Calculated properties

TlNpVBr6 (P-31c) by r2SCAN+U+rVV10 → V/N 34.4 Å^3/atom
ScTaRh2Bi2 intermetallic (Pmn21, orthorhombic) by DFT (r2SCAN) → V/N 21.2 Å^3/atom
cobalt nickel arsenide CoNiAs2 (P-3m1, trigonal) by DFT (r2SCAN) → V/N 13.8 Å^3/atom
Zr6PtIn intermetallic (Pm-3, cubic) by DFT (r2SCAN) → V/N 21.2 Å^3/atom